Formula & Symmetry & Method & Result \\
\hline
Y$_{3}$GaC$_{3}$ & Pmma & DFT-r2SCAN & imaginary part of the interband dielectric function at 3 eV 8.9; imaginary part of the interband dielectric function at 5 eV 6.5 \\
Ti$_{2}$InC & R$\bar{3}$m & DFT-r2SCAN & absorption cross section per unit volume of a small sphere in water from 400 to 700 nm 13 μm²/μm³; absorption cross section per unit volume of a small sphere in water from 700 to 1350 nm 4.8 μm²/μm³ \\
C$_{13}$H$_{9}$Cl$_{2}$N$_{5}$O$_{2}$S & P$\bar{1}$ & r²SCAN+rVV10 & effective electron mass along a direction 10° from [010] 4.9 m_e; electron effective mass m$_{e}$* at 18° to [101] 10 m_e; electron effective mass m$_{e}$* at 18° to [10$\bar{1}$] 26 m_e \\
CuInZrTe$_{2}$Se & Cmcm & r²SCAN+rVV10 & compression modulus 41 GPa \\
C$_{8}$H$_{20}$F$_{6}$N$_{4}$O$_{6}$PRh$_{2}$ & P$\bar{1}$ & r²SCAN+rVV10 & magnetization M 0.0 μB per atom \\
YAgSeS & Cmm2 & DFT-r2SCAN & silver 4d occupation number per atom 9.8; silver 4d band centre (filled states only, valence band top at zero) -3.72 eV; yttrium 4d occupation number per atom 1.8; selenium 4p occupation number per atom 4.8; selenium 4p band centre (filled states only, valence band top at zero) -2.77 eV; sulfur 3p occupation number per atom 4.9 \\
CuC$_{3}$H$_{6}$S$_{3}$I & P$\bar{1}$ & r²SCAN+rVV10 & elastic modulus c$_{11}$ 25.6 GPa; elastic modulus c$_{12}$ 9.0 GPa; elastic modulus c$_{13}$ 8.2 GPa; elastic modulus c$_{22}$ 24.2 GPa; elastic modulus c$_{23}$ 8.0 GPa; elastic modulus c$_{33}$ 31.0 GPa \\
TlZrPS$_{5}$ & P$\bar{1}$ & r²SCAN+rVV10 & n-type DOS effective mass 2.7 m_e; conduction band effective density of states N$_{c}$ at 300 K 1.1e+20 per cm³; energy difference between the first and second conduction bands 0.25 eV; effective hole mass 1.9 m_e; m*$_{DOS}$,h 3.5 m_e; N$_{v}$ at 300 K 1.6e+20 per cm³ \\
Cu$_{3}$In$_{3}$O$_{8}$ & P2$_{1}$/c & DFT-r2SCAN & ΔE to next VB (same spin) 0.00 eV \\
KNdGeS4 & P21 & r²SCAN+rVV10 & hole effective mass along [010] 0.32 m_e; hole effective mass at 5 degrees from the crystallographic a direction 4.2 m_e; m$_{h}$ at 5° to the (001) plane normal 20 m_e \\
β-YbBO$_{3}$ & - & DFT-r2SCAN & m$_{h}$ (∥ ab) 2.4 m_e; m$_{h}$* along c 3.9 m_e \\
UBa2Se2S2 & I4/mmm & r²SCAN+rVV10 & computed band gap in the presence of spin-orbit coupling 0.00 eV \\